1. a-In-W-Zn-O (In:W:Zn = 3:1:2) containing an H_i defect, model 2 (155 atoms/cell): DFT (r2SCAN) (remark: a learned potential made the glass; not checked against measurements) mean energy over all O sites, relative to the most stable form found (charge +1) 0.62 eV, standard deviation of the energy over all O sites (charge +1) 0.35 eV